{"compound": "Si(111), with one F on each top Si atom", "system": "N atom (bonded to 2 C, and to Si of the surface) of intact adsorbed pyridine, coverage 0.87 per nm²", "method": "HSE06 ΔSCF on r²SCAN+rVV10 geometries", "remark": "not checked against measurements; an idealized termination", "core-level N 1s binding-energy shift relative to N bonded to 2 C in gaseous pyridine [eV]": 2.51}
{"compound": "bare GaAs(110)", "system": "N atom (bonded to 2 C and Si, and to Ga of the surface) of intact adsorbed SiH(NMe2)3, coverage 0.74 per nm²", "method": "PBEsol ΔSCF on r²SCAN+rVV10 geometries", "remark": "not checked against measurements", "N 1s core-electron binding energy shift (ΔCEBE) from N attached to 2 C and one Si in gaseous (Me2N)3SiH [eV]": 0.50}
{"compound": "anatase TiO2(001) hydroxylated to 4.7 terminal OH groups/nm²", "system": "N atom (in C8H25N4Ti; bonded to H, 2 C and Ti; donating an H bond to O) of reacted Ti(NMe2)4 (turned into C8H25N4Ti (with H from the slab, on O)), θ = 0.78 nm⁻²", "method": "r²SCAN ΔSCF on r²SCAN+rVV10 geometries", "remark": "not checked against measurements; the real surface's full reconstruction is left out; other products may be lower", "N 1s XPS chemical shift vs. N bonded to 2 C and Ti in gas-phase Ti[N(CH3)2]4 [eV]": 2.75, "initial-state part of the N 1s shift (relative to N bonded to 2 C and Ti in gaseous Ti(NMe2)4) [eV]": 3.15, "final-state (screening) part of the N 1s shift (relative to N bonded to 2 C and Ti in gaseous Ti(NMe2)4) [eV]": -0.40}
{"compound": "Ru(0001) with one fcc-bound H atom per top-layer Ru atom", "system": "N atom (in C8H22N2Si; bonded to 2 H, C and Si) of reacted SiH2(NHtBu)2 (turned into C8H23N2Si (with H from the slab, on Ru)), θ = 0.63 nm⁻²", "method": "r²SCAN ΔSCF on r²SCAN+rVV10 geometries", "remark": "not checked against measurements; other products may be lower", "core-level N 1s binding-energy shift (relative to N bonded to H, C and Si in gaseous SiH2(NHtBu)2, after adding the adsorbate-free surface's work function) [eV]": 2.33, "initial-state part of the N 1s shift (relative to N bonded to H, C and Si in gaseous SiH2(NHtBu)2, after adding the adsorbate-free surface's work function) [eV]": 4.29, "final-state (screening) part of the N 1s shift (relative to N bonded to H, C and Si in gaseous SiH2(NHtBu)2, after adding the adsorbate-free surface's work function) [eV]": -1.96}
{"compound": "TiN(001)/amorphous HfO2/TiN(001) with an excess of 5.2 O atoms nm⁻²", "system": "N atom (bonded to 5 Ti at 2.06 to 2.10 Å; 3.0 Å from the defect's centre; 4.3 Å into the electrode from the electrode's other outer plane) at an N vacancy (4.3 Å into the electrode from the electrode's outer plane) in a stack", "method": "r²SCAN ΔSCF", "remark": "atoms' shifts narrowly missed their lab check; one small model of the interface; the stack has a lower, rebuilt form; includes a wider rearrangement of the stack", "XPS binding-energy shift of N 1s from the same atom's defect-free value [eV]": -0.67}
{"compound": "amorphous HfO2 with 6.7 OH per nm²", "system": "N atom (in C8H24N4Ta; bonded to 2 C and Ta, and to Hf of the surface) of the adsorbed product of the step O-H* + Ta(NMe2)5 → O-Ta(NMe2)4* + HNMe2, coverage 0.84 per nm²", "method": "r²SCAN ΔSCF on r²SCAN+rVV10 geometries", "remark": "not checked against measurements; one small patch, and a learned potential made the glass; the product may have lower forms", "nitrogen 1s core-level binding-energy shift relative to N bonded to 2 C and Ta in gaseous Ta[N(CH3)2]5, mean of 5 atoms of this kind [eV]": -0.03, "N 1s ΔE_i, initial-state part, relative to N bonded to 2 C and Ta in gaseous Ta(NMe2)5, averaged over 5 such atoms [eV]": 0.76, "ΔE_FS(N 1s) relative to N bonded to 2 C and Ta in gaseous Ta(NMe2)5, mean over 5 such atoms [eV]": -0.79}
{"compound": "bixbyite-phase In2O3(111) after hydroxylation, with 3.4 OH/nm² in bridging positions", "system": "N atom (in C6H18N3Sn; bonded to 2 C and Sn, and to In of the surface; one of 2 alike) of the adsorbed product of the step O-H* + Sn(NMe2)4 → O-Sn(NMe2)3* + HNMe2, θ = 0.56 nm⁻²", "method": "HSE06 ΔSCF on r²SCAN+rVV10 geometries", "remark": "not checked against measurements; the product may have lower forms", "N 1s binding energy shift with respect to N bound to 2 C and one Sn in gas-phase TDMASn [eV]": -0.21}
{"compound": "α-cristobalite SiO2(101) with 4.9 single silanols per nm²", "system": "N atom (in a molecule with no bond to the surface; bonded to 2 H and N; accepting an H bond from O, donating an H bond to O) of intact adsorbed Me2NNH2, coverage 0.61 per nm²", "method": "HSE06 ΔSCF on r²SCAN+rVV10 geometries", "remark": "not checked against measurements", "core-level N 1s binding-energy shift (relative to N bonded to 2 H and N in gaseous Me2NNH2) [eV]": 0.86}